Simulation summary

[r2SCAN+rVV10] PrH2 (110)/AgAlO2 (10-10) stack: shortest distance across = 1.94 Å, interface dipole = -2.23 eV
[r2SCAN+rVV10] CuAl (001)/SrSe (100) stack (remark: this method failed a lab check: work of separation): work of separation = 1.00 J/m²